DFT results

When an O atom (bonded to 2 In and 1 Ga at 1.85 to 2.14 Å) (the lower in coupling of 2 such) in amorphous InGaZnO4 (defect-free, quenched sample 4) is calculated with r²SCAN with semicore states (remark: such values missed their lab check; a learned potential made the glass), the quadrupole coupling C_Q of ¹⁷O is -3.69 MHz.